RPBE//rev-vdW-DF2 predicts that the reaction Al(C2H5)I2* → AlI2* + C2H5* on Al/Cu-terminated θ-CuAl2(101) has an activation barrier from the adsorbed reactant of 0.77 eV and an energy of the transition state relative to the gas-phase reactant of 0.00 eV.
r2SCAN predicts that a Zn atom (bonded to 4 O; 3.41 Å from the defect) at an O vacancy holding two H (charge 0; as two H on metals; the missing O was bonded to 1 In and 3 Zn; nearest metals Zn at 1.8 Å, In at 1.8 Å, Zn at 2.2 Å, Zn at 2.7 Å and In at 3.2 Å) in indium zinc oxide (amorphous, 1 In per 2 Zn) (remark: not checked against measurements; a learned potential made the glass; with the core hole its sign may differ) has an initial-state Zn 1s binding-energy shift (relative to its element's mean in the defect-free film) of -0.27 eV and an initial-state Zn 1s binding-energy shift (relative to the same atom without the defect) of -0.14 eV.
r2SCAN predicts that C on Al's site next to La on Al's site in alpha-Al2O3 (R-3c) (charge +1, C1 symmetry, atom: the defect's C, with 3 O as neighbours) has a single-atom (Einstein) wavenumber (stiffest axis, with all other atoms held) of 1266 cm-1, a single-atom (Einstein) wavenumber (middle axis, with all other atoms held) of 1231 cm-1 and a single-atom (Einstein) wavenumber (softest axis, with all other atoms held) of 718 cm-1.
HSE06 on r2SCAN geometries gives a Ga atom (bonded to 4 O; 3.18 Å from the defect) at interstitial H (charge +1; as a hydroxyl; nearest metals Ga at 2.3 Å, Ga at 2.8 Å, Ga at 2.9 Å, Zn at 2.9 Å and Ga at 3.1 Å) in gallium zinc oxide (amorphous, 5 Ga per 1 Zn) (remark: such values missed their lab check; a learned potential made the glass) a quadrupole coupling C_Q of ⁷¹Ga of -21.2 MHz.